First-principles data

[r2SCAN+SOC] Se1 Ta2, 2D sheet: work function = 3.66 eV
[r²SCAN] Rh1 Si1 Ti1 in Pnma, No. 62, (100) face, 6.2 Å slab: work function = 3.06 eV
[mBEEF] As1 Ir1 Zr1 in Imm2, No. 44, (100) face, 8.3 Å slab: work function = 4.43 eV
[DFT-LDA] Mo1 Ru2 in P63/mmc, No. 194, (0001) face, 13.0 Å slab: work function = 4.98 eV